Calculated properties

Compound	Symmetry	Method	Remark	ΔH_mix relative to YInSe2 (R-3m) and LaInSe2 (R-3m) [meV per atom]
LaY2In3Se6	C2/m	r2SCANh	doubtful: it includes the strain energy of another functional's geometry	4.356